cubic diamond (C), tungsten at a substitutional site, defect charge -1, spin moment 1 μ$_{B}$, phonon-electron scattering not included by HSE06 (partly with r2SCAN force constants) + T-matrix and Boltzmann transport (remark: the same calculation in r2SCAN missed its lab check on dopants that give free carriers; leaves out scattering by the defect's spin or reorientation; rough, as it's largely extrapolated to long waves; rough, as its electronic state depends on the k-points; the force constants are rough) => lattice thermal conductivity κ$_{L}$ (300 K, 1e21 defects/cm³) 80.1 W/(m K)